{"compound": "RaInAlSe4", "space_group": "P4/nbm", "method": "r²SCAN+rVV10, without spin-orbit coupling, at 300 K", "conduction-band density of states effective mass [m0]": 0.33, "hole DOS mass [m0]": 1.92}
{"compound": "Cd3BeSe4", "space_group": "I-42m", "method": "r²SCAN+rVV10, without spin-orbit coupling, at 300 K", "conduction-band density of states effective mass [m0]": 0.14, "hole DOS mass [m0]": 1.38}
{"compound": "Ge2SiS6", "space_group": "Ibam", "method": "r²SCAN", "conduction-band density of states effective mass [m0]": 1.73, "hole DOS mass [m0]": 1.95, "smallest splitting between the lowest and next conduction bands near the conduction band minimum [eV]": 0.13, "minimum directional electron effective mass [m0]": 0.46, "electron effective mass in the heaviest direction [m0]": 3.60, "magnitude of the exchange splitting of the conduction band edge [eV]": 0.00}
{"compound": "BaSnS3", "space_group": "Pnma", "method": "r²SCAN+rVV10, without spin-orbit coupling, at 300 K", "conduction-band density of states effective mass [m0]": 1.56, "hole DOS mass [m0]": 2.77}
{"compound": "orthorhombic GdMnO3", "method": "r²SCAN+U+rVV10, without spin-orbit coupling, at 300 K", "conduction-band density of states effective mass [m0]": 2.12, "hole DOS mass [m0]": 2.78}
{"compound": "AgMg2AlS4", "space_group": "Pmn21", "method": "r²SCAN", "conduction-band density of states effective mass [m0]": 0.27, "hole DOS mass [m0]": 5.48, "smallest splitting between the lowest and next conduction bands near the conduction band minimum [eV]": 1.07, "minimum directional electron effective mass [m0]": 0.26, "electron effective mass in the heaviest direction [m0]": 0.29, "magnitude of the exchange splitting of the conduction band edge [eV]": 0.00}
{"compound": "Sr2CdZnS4", "space_group": "I-42m", "method": "r²SCAN", "conduction-band density of states effective mass [m0]": 0.26, "hole DOS mass [m0]": 3.04, "smallest splitting between the lowest and next conduction bands near the conduction band minimum [eV]": 1.19, "minimum directional electron effective mass [m0]": 0.25, "electron effective mass in the heaviest direction [m0]": 0.30, "magnitude of the exchange splitting of the conduction band edge [eV]": 0.00}
{"compound": "BeCN2", "space_group": "I-4m2", "method": "r²SCAN, without spin-orbit coupling, at 300 K", "conduction-band density of states effective mass [m0]": 1.66, "hole DOS mass [m0]": 2.68}
{"compound": "BaSc2S4", "space_group": "Pnma", "method": "r²SCAN", "conduction-band density of states effective mass [m0]": 0.72, "hole DOS mass [m0]": 1.20, "smallest splitting between the lowest and next conduction bands near the conduction band minimum [eV]": 0.21, "minimum directional electron effective mass [m0]": 0.34, "electron effective mass in the heaviest direction [m0]": 1.33, "magnitude of the exchange splitting of the conduction band edge [eV]": 0.00}
{"compound": "Ga4SnSb2Se", "space_group": "I-42m", "method": "r²SCAN+rVV10", "conduction-band density of states effective mass [m0]": 0.04, "hole DOS mass [m0]": 0.47, "smallest splitting between the lowest and next conduction bands near the conduction band minimum [eV]": 0.64, "minimum directional electron effective mass [m0]": 0.04, "electron effective mass in the heaviest direction [m0]": 0.05, "magnitude of the exchange splitting of the conduction band edge [eV]": 0.00}
{"compound": "Sm4O4Se3", "space_group": "Amm2", "method": "r²SCAN+rVV10", "conduction-band density of states effective mass [m0]": 0.73, "hole DOS mass [m0]": 1.46, "smallest splitting between the lowest and next conduction bands near the conduction band minimum [eV]": 1.36, "minimum directional electron effective mass [m0]": 0.08, "electron effective mass in the heaviest direction [m0]": 3.99, "magnitude of the exchange splitting of the conduction band edge [eV]": 0.00}
{"compound": "Hf(CN2)2", "space_group": "Pbcn", "method": "r²SCAN", "conduction-band density of states effective mass [m0]": 1.22, "hole DOS mass [m0]": 1.71, "smallest splitting between the lowest and next conduction bands near the conduction band minimum [eV]": 0.14, "minimum directional electron effective mass [m0]": 0.60, "electron effective mass in the heaviest direction [m0]": 2.45, "magnitude of the exchange splitting of the conduction band edge [eV]": 0.00}
{"compound": "CsGaS2-mC16", "space_group": "C2/c", "method": "r²SCAN+rVV10", "conduction-band density of states effective mass [m0]": 2.20, "hole DOS mass [m0]": 4.57, "smallest splitting between the lowest and next conduction bands near the conduction band minimum [eV]": 0.21, "minimum directional electron effective mass [m0]": 0.45, "electron effective mass in the heaviest direction [m0]": 6.54, "magnitude of the exchange splitting of the conduction band edge [eV]": 0.00}
{"compound": "ordered InSe0.5S2.5", "space_group": "P1", "method": "r²SCAN+rVV10, without spin-orbit coupling, at 300 K", "conduction-band density of states effective mass [m0]": 5.52, "hole DOS mass [m0]": 4.49}
{"compound": "Li2BeSiO4", "space_group": "Pc", "method": "r²SCAN+rVV10", "conduction-band density of states effective mass [m0]": 0.57, "hole DOS mass [m0]": 3.97, "smallest splitting between the lowest and next conduction bands near the conduction band minimum [eV]": 2.49, "minimum directional electron effective mass [m0]": 0.56, "electron effective mass in the heaviest direction [m0]": 0.58, "magnitude of the exchange splitting of the conduction band edge [eV]": 0.00}
{"compound": "Ca3TeO6", "space_group": "R-3", "method": "r²SCAN+rVV10", "conduction-band density of states effective mass [m0]": 0.60, "hole DOS mass [m0]": 8.93, "smallest splitting between the lowest and next conduction bands near the conduction band minimum [eV]": 0.84, "minimum directional electron effective mass [m0]": 0.54, "electron effective mass in the heaviest direction [m0]": 0.81, "magnitude of the exchange splitting of the conduction band edge [eV]": 0.00}
{"compound": "BiCdS2Cl", "space_group": "Pnma", "method": "r²SCAN+rVV10", "conduction-band density of states effective mass [m0]": 0.76, "hole DOS mass [m0]": 3.18, "smallest splitting between the lowest and next conduction bands near the conduction band minimum [eV]": 0.00, "minimum directional electron effective mass [m0]": 0.21, "electron effective mass in the heaviest direction [m0]": 3.12, "magnitude of the exchange splitting of the conduction band edge [eV]": 0.00}
{"compound": "Sc4O4Se3", "space_group": "Amm2", "method": "r²SCAN+rVV10", "conduction-band density of states effective mass [m0]": 1.24, "hole DOS mass [m0]": 0.66, "smallest splitting between the lowest and next conduction bands near the conduction band minimum [eV]": 0.87, "minimum directional electron effective mass [m0]": 0.07, "electron effective mass in the heaviest direction [m0]": 11.78, "magnitude of the exchange splitting of the conduction band edge [eV]": 0.00}
{"compound": "CoAs2", "space_group": "P21/c", "method": "r²SCAN+rVV10", "conduction-band density of states effective mass [m0]": 1.67, "hole DOS mass [m0]": 1.01, "smallest splitting between the lowest and next conduction bands near the conduction band minimum [eV]": 0.00, "minimum directional electron effective mass [m0]": 0.53, "electron effective mass in the heaviest direction [m0]": 2.00, "magnitude of the exchange splitting of the conduction band edge [eV]": 0.00}
{"compound": "Sr3SiO5", "space_group": "I4/mcm", "method": "r²SCAN", "conduction-band density of states effective mass [m0]": 0.46, "hole DOS mass [m0]": 8.95, "smallest splitting between the lowest and next conduction bands near the conduction band minimum [eV]": 0.75, "minimum directional electron effective mass [m0]": 0.44, "electron effective mass in the heaviest direction [m0]": 0.48, "magnitude of the exchange splitting of the conduction band edge [eV]": 0.00}
{"compound": "KInCr2O8", "space_group": "R-3", "method": "r²SCAN+rVV10", "conduction-band density of states effective mass [m0]": 8.30, "hole DOS mass [m0]": 19.45, "smallest splitting between the lowest and next conduction bands near the conduction band minimum [eV]": 0.18, "minimum directional electron effective mass [m0]": 2.10, "electron effective mass in the heaviest direction [m0]": 40.98, "magnitude of the exchange splitting of the conduction band edge [eV]": 0.00}
{"compound": "Sr2FeSbO6", "space_group": "C2/m", "method": "r²SCAN+rVV10", "conduction-band density of states effective mass [m0]": 6.65, "hole DOS mass [m0]": 2.06, "smallest splitting between the lowest and next conduction bands near the conduction band minimum [eV]": 0.05, "minimum directional electron effective mass [m0]": 3.03, "magnitude of the exchange splitting of the conduction band edge [eV]": 0.00, "splitting between the lowest and next conduction bands at the conduction band minimum [eV]": 0.15}
{"compound": "SrZnSe2", "space_group": "P-4m2", "method": "r²SCAN+rVV10, without spin-orbit coupling, at 300 K", "conduction-band density of states effective mass [m0]": 0.21, "hole DOS mass [m0]": 2.69}
{"compound": "ordered InTe0.5S2.5", "space_group": "P1", "method": "r²SCAN+rVV10, without spin-orbit coupling, at 300 K", "conduction-band density of states effective mass [m0]": 1.55, "hole DOS mass [m0]": 7.18}